DFT results

r2SCAN+U gives trigonal SrUNbO₆ in P-31c, no. 163 a density-of-states mass of conduction electrons of 14 m_0, an effective conduction band density of states (300 K) of 1.2e+21 cm⁻³, a CB1–CB2 separation within the CBM spin channel of 0.00 eV, an opposite-spin CB edge relative to the overall CB minimum of 0.23 eV, a hole density-of-states effective mass of 30 m_0 and a valence band effective density of states Nv at room temperature of 4.1e+21 cm⁻³.

r²SCAN gives Ca3Ag3Zn2 in Cmcm an unscreened Drude ħω_p of 3.94 eV, a lowest bare plasma energy over all polarisations of 2.75 eV, a lowest-energy plasmon of 8.94 eV, a localized surface plasmon resonance quality factor −ε1/ε2 at 633 nm of 1.1, a total solar absorptance of an opaque surface of 25 % and a light transmittance τv of a 10 nm layer of 36 %.

r²SCAN predicts that PdPt3In4 in R3 has an electronic DOS at the Fermi energy of 0.28 per eV per atom.

r2SCAN+U predicts that Ba3ScNp2O9 in Cm has an average Bader volume per Ba atom of 23.8 Å^3, an average Bader volume per Sc atom of 8.4 Å^3, an average Bader volume per Np atom of 15.1 Å^3 and an average Bader volume per O atom of 14.5 Å^3.

r²SCAN predicts that trigonal Ti₆ON₂ in P-31m, no. 162 has a mean atoms-in-molecules (AIM) charge on Ti of 0.87 e, a mean atoms-in-molecules (AIM) charge on O of -1.46 e and a mean atoms-in-molecules (AIM) charge on N of -1.87 e.

r²SCAN predicts that monoclinic KMoSbO₅ in P2₁/c, no. 14 has an elastic constant C11 of 67.7 GPa, an elastic constant C12 of 27.3 GPa, an elastic constant C13 of 18.8 GPa, an elastic constant C22 of 34.8 GPa, an elastic constant C23 of 14.2 GPa and an elastic constant C33 of 43.6 GPa.

r2SCAN shifted to the HSE06 gap+SOC predicts that trigonal Ca₆N₃IF₂ in P-3m1, no. 164 has a refractive index in the long-wavelength limit of 2.13, an electronic part of the relative permittivity (εel) of 4.53, a RI at 589 nm of 2.24, a long-wavelength birefringence of 0.033, a Δn(589 nm) of 0.034 and a direct absorption onset at α = 1 μm⁻¹ of 3.03 eV.

r2SCAN+rVV10 predicts that monoclinic NaSH·H₂O in C2/m, no. 12 has an energy above the convex hull of 9 meV atom⁻¹, a cohesive energy Ec of 3.28 eV atom⁻¹ and a density of 1.42 g/cm3.

r²SCAN gives cubic KNa₄Cu₃Cl₁₂ in Im-3, no. 204 an average Bader volume per K atom of 24.5 Å^3, an average Bader volume per Na atom of 8.9 Å^3, an average Bader volume per Cu atom of 13.2 Å^3 and an average Bader volume per Cl atom of 31.3 Å^3.

r2SCAN+rVV10 predicts that tetragonal InGa₂Se₄ in P-42m, no. 111 has a shortest Ga–Se distance of 2.47 angstrom and a shortest In–Se distance of 2.65 angstrom.

r2SCAN+rVV10 gives trigonal Bi₄GeTe₇ in P-3m1, no. 164 an elastic constant C11 of 75.0 GPa, an elastic constant C12 of 18.3 GPa, an elastic constant C13 of 19.7 GPa, an elastic constant C33 of 36.6 GPa, an elastic constant C44 of 22.1 GPa and an elastic constant C14 of 11.1 GPa.

r²SCAN gives orthorhombic Ni₅GaAs₂ in Immm, no. 71 an electronic DOS at the Fermi energy of 0.68 per eV per atom.